DFT results

Compound & Symmetry & Functional & Result \\
\hline
Ag$_4$Li$_2$O$_3$ & C2/m, monoclinic & PBEsol, quasi-harmonic to first order & mean linear thermal expansion at 300 K by PBEsol 17.2 10⁻⁶/K; mean linear thermal expansion from 300 to 1000 K by PBEsol 19.0 10⁻⁶/K; mean Grüneisen parameter at 300 K by PBEsol 1.40 \\
ordered RaZr$_{0.5}$Ti$_{0.5}$O$_3$ & Amm2, orthorhombic & PBEsol, quasi-harmonic to first order & mean linear thermal expansion at 300 K by PBEsol 9.0 10⁻⁶/K; mean linear thermal expansion from 300 to 1000 K by PBEsol 9.8 10⁻⁶/K; mean Grüneisen parameter at 300 K by PBEsol 1.46; thermal pressure coefficient at 300 K by PBEsol 3.48 MPa/K \\
LiLuS$_2$ & R$\bar{3}$m, rhombohedral & PBEsol, quasi-harmonic to first order & mean linear thermal expansion at 300 K by PBEsol 21.2 10⁻⁶/K; mean Grüneisen parameter at 300 K by PBEsol 1.61; thermal expansion along a at 300 K by PBEsol 16.2 10⁻⁶/K; thermal expansion along b at 300 K by PBEsol 16.2 10⁻⁶/K; thermal expansion along c at 300 K by PBEsol 31.1 10⁻⁶/K \\
Y5Pt2In4 & Pbam & PBEsol, quasi-harmonic to first order & mean linear thermal expansion at 300 K by PBEsol 11.9 10⁻⁶/K; mean linear thermal expansion from 300 to 1000 K by PBEsol 12.2 10⁻⁶/K; mean Grüneisen parameter at 300 K by PBEsol 1.58 \\
AsBa$_3$I$_3$ & I4$_1$32, cubic & PBEsol, quasi-harmonic to first order & mean linear thermal expansion at 300 K by PBEsol 17.1 10⁻⁶/K; mean linear thermal expansion from 300 to 1000 K by PBEsol 17.3 10⁻⁶/K; mean Grüneisen parameter at 300 K by PBEsol 0.85; thermal pressure coefficient at 300 K by PBEsol 0.77 MPa/K \\
C$_3$U$_4$Zr & R$\bar{3}$m, rhombohedral & PBEsol, quasi-harmonic to first order & mean linear thermal expansion at 300 K by PBEsol 5.4 10⁻⁶/K; mean linear thermal expansion from 300 to 1000 K by PBEsol 6.2 10⁻⁶/K; mean Grüneisen parameter at 300 K by PBEsol 1.54; thermal pressure coefficient at 300 K by PBEsol 3.84 MPa/K \\
AlSc$_2$ & P6$_3$/mmc, hexagonal & PBEsol, quasi-harmonic to first order & mean linear thermal expansion at 300 K by PBEsol 11.0 10⁻⁶/K; mean linear thermal expansion from 300 to 1000 K by PBEsol 11.7 10⁻⁶/K; mean Grüneisen parameter at 300 K by PBEsol 1.24; thermal pressure coefficient at 300 K by PBEsol 2.38 MPa/K \\
LiSrSF & P4/nmm & PBEsol, quasi-harmonic to first order & mean linear thermal expansion at 300 K by PBEsol 19.1 10⁻⁶/K; mean Grüneisen parameter at 300 K by PBEsol 1.40; thermal pressure coefficient at 300 K by PBEsol 2.98 MPa/K; thermal expansion along a at 300 K by PBEsol 19.2 10⁻⁶/K; thermal expansion along b at 300 K by PBEsol 19.2 10⁻⁶/K; thermal expansion along c at 300 K by PBEsol 18.9 10⁻⁶/K \\
ThNi8BeSi4 & I4/mcm & PBEsol, quasi-harmonic to first order & mean linear thermal expansion at 300 K by PBEsol 10.0 10⁻⁶/K; mean linear thermal expansion from 300 to 1000 K by PBEsol 11.0 10⁻⁶/K; mean Grüneisen parameter at 300 K by PBEsol 1.90; thermal pressure coefficient at 300 K by PBEsol 5.91 MPa/K \\
Lu$_2$PbSe$_4$ & P2/m, monoclinic & PBEsol, quasi-harmonic to first order & mean linear thermal expansion at 300 K by PBEsol 13.4 10⁻⁶/K; mean linear thermal expansion from 300 to 1000 K by PBEsol 13.7 10⁻⁶/K; mean Grüneisen parameter at 300 K by PBEsol 1.30; thermal pressure coefficient at 300 K by PBEsol 1.88 MPa/K \\
CdRh & Pm$\bar{3}$m, cubic & PBEsol, quasi-harmonic to first order & mean linear thermal expansion at 300 K by PBEsol 12.1 10⁻⁶/K; mean linear thermal expansion from 300 to 1000 K by PBEsol 12.6 10⁻⁶/K; mean Grüneisen parameter at 300 K by PBEsol 2.26 \\
K2NiF4-type F$_4$MgRb$_2$ & I4/mmm, tetragonal & PBEsol, quasi-harmonic to first order & mean linear thermal expansion at 300 K by PBEsol 26.7 10⁻⁶/K; mean Grüneisen parameter at 300 K by PBEsol 1.43; thermal pressure coefficient at 300 K by PBEsol 3.28 MPa/K \\